First-principles data

| Crystal | Space group | measured | Functional | Result |
|---|---|---|---|---|
| Ca2Rh4CuSb3 | P-4m2 | - | r2SCAN | reflectance (λ = 450 nm) 50 %; reflectance (λ = 550 nm) 51 %; reflectance (λ = 633 nm) 53 %; reflectance (λ = 650 nm) 55 % |
| C2H4Ba2F2O6S2 | P2_1/c, no. 14 | - | r2SCAN+rVV10 | elastic constant C46 -1.2 GPa |
| TlCr2Br6 | P-31m, no. 162 | - | r2SCAN+U+rVV10 | electron occupation of the 6s subshell per thallium atom 2.0; centroid of the occupied Tl 6s PDOS (EF = 0) -4.91 eV; electron occupation of the 6p subshell per thallium atom 0.8; electron occupation of the 3d subshell per chromium atom 4.6; centroid of the occupied Cr 3d PDOS (EF = 0) -3.21 eV; electron occupation of the 4p subshell per bromine atom 5.4 |
| CeEuAl3O7 | Cmm2 | - | r2SCAN+U | electric field gradient (EFG) Vzz at europium nuclei -15.9 ×10²¹ V/m²; EFG asymmetry (Eu) 0.07; magnitude of CQ(Eu) 348 MHz; highest nuclear quadrupole resonance frequency of europium 104 MHz |
| ScNi15Ge4 | P4/mmm, no. 123 | - | r2SCAN | atomic volume 11.3 Å3/atom |
| Sr2FeO4 | I4/mmm, no. 139 | - | r2SCAN+U | shear modulus of elasticity 70.8 GPa; E 179 GPa; Poisson's ratio (μ) 0.26; D_calc 5.30 g cm⁻³; bulk modulus of elasticity 126 GPa; AU 0.05 |
| TiNiGe | Pnma, no. 62 | density 7.11 g/cm³ (NiTiSi type, 293 K, X-ray density, X-ray diffraction) | r2SCAN | shear modulus of elasticity 92.0 GPa; E 234 GPa; Poisson's ratio (μ) 0.27; D_calc 7.23 g cm⁻³; bulk modulus of elasticity 171 GPa; AU 0.18 |
| NaBi2Cl7 | P-1 | - | r2SCAN+rVV10 shifted to the HSE06 gap | static index of refraction (electronic only) 2.04; optical permittivity ε_opt 4.15; optical constant n at 589 nm 2.11; birefringence Δn at long wavelengths 0.025; double refraction for 589 nm light 0.029; Abbe no. 19 |
| Ca5Pt4Au | P4/mmm, no. 123 | - | r2SCAN | bulk modulus B 72 GPa |
| MgZrIrPt | I-4m2, no. 119 | - | r2SCAN | bulk modulus B 180 GPa |
| Na3YSc2Te6 | C2/m, no. 12 | - | r2SCAN + spin-orbit coupling | hole-band spin splitting 0.00 meV; spin-splitting parameter α of the valence band 0.00 eV Å; spin splitting ΔCB 0.00 meV; spin-splitting parameter α of the conduction band 0.00 eV Å |
| CsZn4As3 | P4/mmm, no. 123 | - | r2SCAN | average net Bader charge per Cs atom 0.77 e; average net Bader charge per Zn atom 0.57 e; average net Bader charge per As atom -1.02 e |
| Th2Ni2Te | C2/m, no. 12 | - | r2SCAN | atomic volume 24.5 Å3/atom |
| Na2ThP2 | P-3m1, no. 164 | - | r2SCAN | nearest-neighbour Na–P distance 2.84 Å; nearest-neighbour Th–P distance 2.95 Å |
| C10H4F2 | P21/c | - | r2SCAN+rVV10 shifted to the HSE06 gap | RI at 589 nm (vibration direction 20° from a) 1.64; b-axis refractive index at 589 nm 2.08; principal refractive index at 589 nm (axis inclined 25° to c) 2.27 |
| Na3CoSc3O8 | R-3m, no. 166 | - | r2SCAN+U | valence-band hole effective mass within the ab plane 2.4 m_0 |
| Li2BaGeSe3S | Cm, no. 8 | - | r2SCAN+rVV10 shifted to the HSE06 gap | computed absorption threshold measured from the band-gap energy 1.09 eV; energy at which direct absorption first reaches 10 per micrometre 3.96 eV; direct contribution to the absorption coefficient at 589 nm 0.00 per μm; photovoltaic efficiency limit of a 0.5 μm film from direct optical transitions 1.7 % |
| α-ZrI2 | P2_1/m, no. 11 | band gap 0.1 eV (α (β-MoTe2 type), approximate, electrical) | r2SCAN+rVV10 | computed spin-orbit-corrected direct band-gap energy 0.39 eV |
| B2 MnNi | Pm-3m | - | r2SCAN | Mn 3d PDOS at EF (states/eV/Mn atom) 0.15; Ni 3d PDOS at EF (states/eV/Ni atom) 0.61 |
| KC6OF5·2H2O | C2/c, no. 15 | - | r2SCAN+rVV10 shifted to the HSE06 gap | energy at which direct absorption first reaches 1 per micrometre 4.91 eV; computed absorption threshold measured from the band-gap energy 1.17 eV; energy at which direct absorption first reaches 10 per micrometre 4.95 eV; direct contribution to the absorption coefficient at 589 nm 0.00 per μm; photovoltaic efficiency limit of a 0.5 μm film from direct optical transitions 0.0 % |
| ScZr2Au | Immm | - | r2SCAN | nearest-neighbour Sc–Au distance 2.93 Å; nearest-neighbour Zr–Zr distance 2.94 Å |
| SrBi2Se4 | Cmcm | - | r2SCAN shifted to the HSE06 gap + spin-orbit coupling | computed absorption threshold measured from the band-gap energy 0.24 eV; energy at which direct absorption first reaches 10 per micrometre 1.48 eV; direct contribution to the absorption coefficient at 589 nm 36 per μm; photovoltaic efficiency limit of a 0.5 μm film from direct optical transitions 9.6 % |
| PbB4O7 | Pmn2_1, no. 31 | - | r2SCAN | electron occupation of the 6s subshell per lead atom 1.9; centre of gravity of the occupied Pb 6s states with respect to the top of the valence band -4.97 eV; electron occupation of the 6p subshell per lead atom 0.8; centre of gravity of the occupied Pb 6p states with respect to the top of the valence band -3.39 eV; electron occupation of the 2p subshell per boron atom 1.1; centre of gravity of the occupied B 2p states with respect to the top of the valence band -6.54 eV |
| C12H30O24Sm2 | P-1, no. 2 | - | r2SCAN+rVV10 | E_f -1.13 eV/atom |